Simulation summary

aqueous conversion of [Ru(NO3)(OH)(H2O)4] (octahedral, singlet, ligand bound by 1 O) to [Ru(NO3)(OH)(H2O)3] (octahedral, singlet, ligand bound by 2 O), balanced by liquid water; ligand, in any protonation state: nitrate | LC-ωPBE-D3(BJ)/SMD//B3LYP-D4 with no outer waters (remark: not checked against measurements) | ΔG° at 25 °C 8.4 kJ/mol
aqueous conversion of [In(C2H4NO2)2(H2O)2]⁺ (octahedral, singlet, ligand bound by 2 amine N and 2 carboxyl O) to [In(C2H4NO2)2(H2O)3]⁺ (capped octahedral, singlet, ligand bound by 2 amine N and 2 carboxyl O), balanced by liquid water; ligand, in any protonation state: glycinate | ωB97M-V/SMD//B3LYP-D4 with no outer waters (remark: not checked against measurements) | ΔG° at 25 °C 17.8 kJ/mol
aqueous conversion of [Sn(H2PO4)(H2O)4]⁺ (roughly square pyramidal, singlet, ligand bound by 1 phosphoryl O, protonated at phosphoryl O ×2) to [Sn(H2PO4)(H2O)3]⁺ (seesaw, singlet, ligand bound by 1 phosphoryl O, protonated at phosphoryl O ×2), balanced by liquid water; ligand, in any protonation state: phosphate | ωB97M-V/SMD//B3LYP-D4 with no outer waters (remark: not checked against measurements) | ΔG° at 25 °C -7.7 kJ/mol
aqueous conversion of [Sr(NH2OH)(H2O)7]²⁺ (dodecahedral, singlet, ligand bound by 1 amine N, protonated at O on N) to [Sr(NH2OH)(H2O)7]²⁺ (dodecahedral, singlet, ligand bound by 1 O on NH, protonated at coordinated O on N), ligand, in any protonation state: hydroxylamine | PBE0-D3(BJ)/SMD//B3LYP-D4 with no outer waters (remark: not checked against measurements) | ΔG° at 25 °C 8.7 kJ/mol
aqueous conversion of [BiF(H2O)7]²⁺ (dodecahedral, singlet) to [BiF(H2O)5]²⁺ (pentagonal pyramidal, singlet), balanced by liquid water | ωB97M-V/SMD//B3LYP-D4 with 12 explicit outer waters and a learned potential's vibrations (remark: not checked against measurements; unsure by about 10 kJ/mol) | ΔG° at 25 °C 5.0 kJ/mol
aqueous conversion of [MoCl3(OH)(H2O)2] (octahedral, triplet) to [MoCl3(OH)(H2O)2] (octahedral, singlet) | r2SCAN-D4/SMD//B3LYP-D4 with no outer waters (remark: not checked against measurements) | ΔG° at 25 °C 98.9 kJ/mol
aqueous conversion of [TaOCl(OH)3(H2O)]⁻ (distorted octahedral, singlet) to [TaCl(OH)5]⁻ (octahedral, singlet), balanced by liquid water | ωB97M-V/SMD//B3LYP-D4 with no outer waters (remark: not checked against measurements) | ΔG° at 25 °C -0.3 kJ/mol
aqueous conversion of [Si(C3H2O4)(OH)3]⁻ (trigonal bipyramidal, singlet, ligand bound by 2 carboxyl O) to [Si(C3H2O4)(OH)3]⁻ (tetrahedral, singlet, ligand bound by 1 carboxyl O), ligand, in any protonation state: malonate | ωB97M-V/SMD//B3LYP-D4 with no outer waters (remark: not checked against measurements) | ΔG° at 25 °C 4.1 kJ/mol
aqueous conversion of [Nb(C4H4O6)(OH)3(H2O)] (distorted octahedral, singlet, ligand bound by 1 alcohol O and 1 carboxyl O, protonated at alcohol O and carboxyl O) to [NbO(C4H4O6)(OH)(H2O)2] (octahedral, singlet, ligand bound by 1 alcohol O and 1 carboxyl O, protonated at alcohol O and carboxyl O), balanced by liquid water; ligand, in any protonation state: L-tartrate | LC-ωPBE-D3(BJ)/SMD//B3LYP-D4 with no outer waters (remark: not checked against measurements) | ΔG° at 25 °C 7.4 kJ/mol
the aqueous conversion of [Ti(C9H6NO)(OH)3(H2O)] (distorted octahedral, singlet, ligand bound by 1 phenolic O and 1 ring N) to [Ti(C9H6NO)(OH)3] (trigonal bipyramidal, singlet, ligand bound by 1 phenolic O and 1 ring N), balanced by liquid water; ligand, in any protonation state: 8-hydroxyquinolinate | LC-ωPBE-D3(BJ)/SMD//B3LYP-D4 with no outer waters (remark: not checked against measurements) | ΔG° at 25 °C -3.7 kJ/mol
the aqueous conversion of [NiF3(H2O)3] (octahedral, doublet) to [NiF3(H2O)3] (octahedral, quartet) | PBE0-D3(BJ)/SMD//B3LYP-D4 with no outer waters (remark: not checked against measurements) | ΔG° at 25 °C 14.5 kJ/mol
the aqueous conversion of [Cu(NH2OH)(OH)(H2O)3]⁺ (square pyramidal, doublet, ligand bound by 1 amine N, protonated at O on N) to [Cu(NH2OH)(OH)(H2O)4]⁺ (octahedral, doublet, ligand bound by 1 amine N, protonated at O on N), balanced by liquid water; ligand, in any protonation state: hydroxylamine | r2SCAN-D4/SMD//B3LYP-D4 with no outer waters (remark: not checked against measurements) | ΔG° at 25 °C 1.9 kJ/mol